Simulation summary

r2SCAN run on W on Zn's site with added H near the interface of amorphous HfO2 on amorphous InGaZn4O7, 2.7 Å into the amorphous InGaZn4O7 from interface 1 (remark: one site in one model; its depth differs with its charge; this method missed its lab check) finished: O-H bond length (charge state +5) = 1.000 Å, harmonic O-H stretch wavenumber (charge state +5) = 2966 cm-1, anharmonic O-H stretch wavenumber (charge state +5) = 2515 cm-1, harmonic O-D stretch wavenumber (charge state +5) = 2160 cm-1, anharmonic O-D stretch wavenumber (charge state +5) = 1926 cm-1
r²SCAN+rVV10 run on pristine (010) facet of β-phase Ga2O3, etch step *Ga + *OH + HBr(g) → *Ga-Br + H2O(g) (HBr turning OH into H2O; once the site has reacted with 1 HBr), in-plane cell area of 1.37 nm² (remark: the surface is metastable, as it has a lower form; charges from the smooth valence density) finished: Bader charge of the reacting O atom at the transition state = -1.28 e, Bader charge of the reacting Br atom at the transition state = -0.34 e, Bader charge of the reacting H atom at the transition state = 0.36 e